Compound & Symmetry & System & Theory & Remark & Result \\
\hline
ZrPtIn & F-43m & neutral Pt-on-In antisite, 24-atom cell, from the pure elements & r2SCAN+SOC & - & defect formation enthalpy ΔH$_{f}$ 0.77 eV \\
CuGa$_{2}$AsTe$_{2}$ & I$\bar{4}$m2, no. 119 & - & MS0 & doubtful: it includes the strain energy of another functional's geometry & formation energy per atom -0.29 eV/atom \\
Sr2CuO2Cl & R-3m & F substituting for O, 1 in 8 & N12 & - & total spin moment per cell 0.983 μ_B; largest atomic spin magnetic moment 0.257 μ_B \\
ZrTiTe4 & P2/m & - & r2SCAN+D3(BJ) & - & calculated electronic band gap 0.00 eV \\
CaPt$_{3}$Al$_{2}$ & P6/mmm, no. 191 & neutral missing Al atom, cell size N$_{atoms}$ = 36 & r2SCAN & - & mean outward NN displacement Δr around the defect -0.041 Å; largest host-atom relaxation distance 0.194 Å \\
Zr2TiS3Se3 & Cm & sheet, 2 layers & HSEsol & - & E$_{vac}$ − E$_{VBM}$ 6.20 eV \\
CsRbNa$_{2}$S$_{2}$ & P4mm, no. 99 & Cd at the Na position, 1 out of 8 & r2SCAN+rVV10 & - & calculated maximum bandgap in the neighbourhood of the Fermi energy 2.306 eV; calculated HOMO-LUMO gap 0.000 eV \\
CsGaBiH & P3m1 & (11-20) surface, 9.1 Å film & HISS & - & calculated electronic band gap 1.80 eV \\
Au$_{8}$Sn & I4/mmm, no. 139 & (001) facet, film 8.2 angstroms in thickness & HSE12 & doubtful: it includes the strain energy of another functional's geometry & surface energy γ 0.89 J/m2 \\
Ti4GaSn & P-6m2 & Ge substituting for Ga, 1 in 6 & r2SCAN & - & energy of substitution -0.36 eV \\
TiAgIn & - & (11$\bar{2}$0)-cut slab, ca. 9 Å thick, outermost silver exchanged for magnesium & HSE06 & - & magnetic moment 0.56 μB/atom \\
Ga$_{4}$N$_{3}$As & Cm, no. 8 & Pb at the Ga position (next to 3 N), 1 out of 16 & PBEsol & - & density of states N(E) averaged over approximately E$_{F}$ ± 0.4 eV 0.092 states/eV per atom \\